Computed values

With hybrid DFT (HSE06), we obtain for C6H6O7 (P2_12_12_1, no. 19) a calculated direct band gap of 6.28 eV and a calculated energy gap including spin-orbit interaction of 6.26 eV.